Calculated properties

## cubic Sr12MgAg6 (space group #204)
r2SCAN results
elastic constant (C11): 32.6 GPa
elastic constant (C12): 12.1 GPa
elastic constant (C44): 7.5 GPa

## hexagonal YNi3Pt2 (space group #191)
r2SCAN results
elastic constant (C11): 272 GPa
elastic constant (C12): 134 GPa
elastic constant (C13): 104 GPa
elastic constant (C33): 350 GPa
elastic constant (C44): 68.5 GPa

## tetragonal Ti3B2 (space group #127)
r2SCAN results
elastic constant (C11): 372 GPa
elastic constant (C12): 87.3 GPa
elastic constant (C13): 100 GPa
elastic constant (C33): 291 GPa
elastic constant (C44): 150 GPa
elastic constant (C66): 142 GPa

## C4H14N2O10Te2V2 (space group P-1)
r²SCAN+U+rVV10 results
elastic constant (C44): 9.5 GPa
elastic constant (C55): 18.0 GPa
elastic constant (C66): 13.8 GPa
elastic constant (C14): -6.3 GPa
elastic constant (C15): -4.6 GPa
elastic constant (C16): 1.6 GPa

## monoclinic Bi4NiS7 (space group #12)
r2SCAN results
elastic constant (C46): -1.8 GPa

## LaIr3P (space group I4mm)
r2SCAN results
elastic constant (C11): 287 GPa
elastic constant (C12): 162 GPa
elastic constant (C13): 163 GPa
elastic constant (C33): 311 GPa
elastic constant (C44): 81.0 GPa
elastic constant (C66): 108 GPa

## cubic Sr3Co4Ga4 (space group #217)
r2SCAN results
elastic constant (C11): 117 GPa
elastic constant (C12): 38.0 GPa
elastic constant (C44): 36.4 GPa

## Sc2SbSe (space group Pnma)
r2SCAN results
elastic constant (C11): 134 GPa
elastic constant (C12): 46.9 GPa
elastic constant (C13): 58.4 GPa
elastic constant (C22): 116 GPa
elastic constant (C23): 48.7 GPa
elastic constant (C33): 132 GPa